formula; space group; system; method; remark; result
silicon–lead neutral-atom pair in isolation; -; lowest electronic state found, relative to the separated-atom limit; scalar-relativistic Hartree-Fock; not checked against measurements; "interaction energy (0.25 Å apart) 10688.3 eV; interaction energy (0.3 Å apart) 6872.9 eV; interaction energy (0.35 Å apart) 4649.1 eV; interaction energy (0.4 Å apart) 3252.6 eV; interaction energy (0.45 Å apart) 2323.1 eV; interaction energy (0.5 Å apart) 1693.8 eV"
2H-MoSe2 (P63/mmc) with Nb on 2% of the Mo sites (3.2×10²⁰ cm⁻³); -; bulk layered crystal, periodic array of neutral dopants, at the undoped r2SCAN+rVV10 lattice, no spin-orbit coupling; LAK on r²SCAN+rVV10 geometries; not checked against measurements; "Fermi level below the valence band edge (undoped host with as many holes in rigid bands) 0.182 eV; density of states at the Fermi level (undoped host with as many holes in rigid bands) 2.7e+21 per eV per cm³"
aqueous-phase reaction of H2O with Ge(OH)3-GeH3 (Ge cluster model) that breaks the Ge-Ge bond; -; associative route in pure H₂O, 3 explicit waters in addition to the reactants; r²SCAN-D4/SMD//B3LYP-D4; this method missed its lab check; "Gibbs energy of the reactant complex relative to the separated reactants (25 °C) 9.8 kJ/mol; Gibbs energy of the first intermediate relative to the separated reactants (adduct, 25 °C) 71.8 kJ/mol; Gibbs energy of the second transition state relative to the separated reactants (Ge-Ge breaks, 25 °C) 143.3 kJ/mol; Gibbs energy of the second intermediate relative to the separated reactants (with the bond broken and a new group on the center, 25 °C) 139.3 kJ/mol; Gibbs energy of the third transition state relative to the separated reactants (2 H transfers, 25 °C) 133.3 kJ/mol; Gibbs energy of the product complex relative to the separated reactants (25 °C) 16.0 kJ/mol"
Sc2Ir; Fd-3m; r2SCAN structure; hybrid DFT (HSE06); -; "ballistic conductance per area (across the (001) plane) 0.227 ×10¹⁵ S/m²; ballistic conductance per area (across the (110) plane) 0.237 ×10¹⁵ S/m²; ballistic conductance per area (across the (111) plane) 0.240 ×10¹⁵ S/m²"
the second transition state in the aqueous cleavage of the Si-O bond of Si(OH)2-O in the ring Si(OH)2O(SiH2O)4 (a cluster model of SiO2) by HF2⁻; -; "3 further explicit waters, etchant at 1 mol/L, associative path; at this point: 2 H transfers"; B3LYP-D4/C-PCM; -; "Si-O distance (bond to the leaving group) 1.933 Å; magnitude of the imaginary frequency 378 cm-1"
α-cristobalite SiO2(101) slab bearing 4.9 single silanols (≡Si-OH) per square nanometer of surface; -; "band of the twist of CH2 bonded to C and Si (mixed with the rock of CH3 bonded to C; the lower in wavenumber of 2 such; one mode per cell) at the reacting site after the step O-H* + Si(nPr)(OMe)3 → O-Si(nPr)(OMe)2* + MeOH, computational cell 1.6 nm² in area"; r²SCAN+rVV10; "not checked against measurements; the product may have lower forms"; infrared intensity (per cell, field normal to the surface) 0.5 km/mol
Ni interstitial within a freestanding 2H-MoS2 monolayer; -; -; hybrid DFT (HSE06); "the same atoms are lower as another defect; such sites, shapes and spins missed their lab check"; "net spin moment (charge +1) 1 μB; distance from the Ni atom to its nearest neighbour, Mo (charge +1) 1.97 Å; Bader charge of the Ni atom (charge +1) -0.01 e; net spin moment (charge 0) 0.0 μB; distance from the Ni atom to its nearest neighbour, Mo (charge 0) 1.97 Å; Bader charge of the Ni atom (charge 0) -0.01 e"
HfO2(-111) (monoclinic, clean surface); -; "surface O atom (bonded to O and 3 Hf; 2.2 Å below the adsorbate-free surface's top heavy atom) beside reacted F2 (split into 2 × F (on Hf)), θ = 0.76 nm⁻²"; PBEsol ΔSCF on r²SCAN+rVV10 geometries; "its lab check passed, but had no case like this; other products may be lower; less sure, as electrons probably drifted into a level that the hole pulls down"; "core-level O 1s binding energy (from the vacuum level of the adsorbate-free surface, calibrated to one measured line) 538.00 eV; core-level O 1s binding-energy shift (relative to the substrate's own line) 2.35 eV"